Computed values

Calculations on bis(ethylcyclopentadienyl)ruthenium adsorbed on a full inhibitor layer of ethanol (bound by EtOH → C2H5O* + ½ H2; 5.7 per nm²), less one molecule per cell, on clean Ru(0001) (1.57 nm² cell) with optB88-vdW//r2SCAN+rVV10 (remark: not checked against measurements) yield an adsorption energy of the intact molecule, negative when bound of -0.88 eV.
Calculations on PCl3 adsorbed on SiOCH model surface of methylated a-SiO<sub>2</sub> (2.8 Si-CH<sub>3</sub>/nm², 1.4 OH/nm²) (1.45 nm² cell) with r2SCAN+rVV10 (remark: not checked against measurements; one patch of a glass that a learned potential made; the slab may have a lower form) yield an adsorption energy of the intact molecule, negative when bound of -0.51 eV.
With rev-vdW-DF2//r2SCAN+rVV10, we obtain for tetrakis(tert-butoxo)hafnium adsorbed on a full inhibitor layer of butylphosphonic acid (bound by BuPO3H2 → PC4H10O3* + ½ H2; 5.4 per nm²) on clean W(110) (1.48 nm² cell) (remark: not checked against measurements) an adsorption energy of the intact molecule, negative when bound of -0.73 eV.
Calculations on 3-hexyne adsorbed on β-Si3N4(0001) with 6.0 OH and 6.0 NH per nm² (1.50 nm² cell) with rev-vdW-DF2//r2SCAN+rVV10 (remark: not checked against measurements; the slab has a lower form) yield an adsorption energy of the intact molecule, negative when bound of -0.57 eV.
With HSE06-D3(BJ)//r2SCAN+rVV10, we obtain for acetylacetone (enol) adsorbed on amorphous HfO2 with 6.7 OH per nm² (1.19 nm² cell) (remark: not checked against measurements; one patch of a glass that a learned potential made) an adsorption energy of the intact molecule, negative when bound of -1.46 eV.